crystal & case & functional & remark & electronic contribution to the reaction energy [eV] & Δ$_r$G at 200 °C, p$_i$ = 1 bar for every gas [eV] & Δ$_r$G at 300 °C, p$_i$ = 1 bar for every gas [eV] & Δ$_r$G at 400 °C, p$_i$ = 1 bar for every gas [eV] \\
\hline
reaction 1/2 [Cu(Me-amd)]2(g) + 1/2 Al(CH3)3(g) → Cu(s) + 1/2 Al(Me-amd)(CH3)2(g) + 1/2 HMe-amd(g) + 1/4 C2H4(g) & HMe-amd: N,N'-dimethylacetamidine, Me-amd: N,N'-dimethylacetamidinate & r2SCAN+rVV10//rev-vdW-DF2 & this method missed its lab check, putting depositions too far uphill & -1.26 & -1.46 & -1.50 & -1.55 \\
reaction Ni(dmap)2(g) + 2 SiH4(g) → NiSi2(s) + Hdmap(g) + CH3N(CH3)CH2C(CH3)O(g) + 4 H2(g) & Hdmap: 1-dimethylamino-2-propanol, dmap: 1-dimethylamino-2-propoxide & RPBE//rev-vdW-DF2 & this method missed its lab check, putting depositions too far uphill & -1.53 & -3.83 & -4.26 & -4.71 \\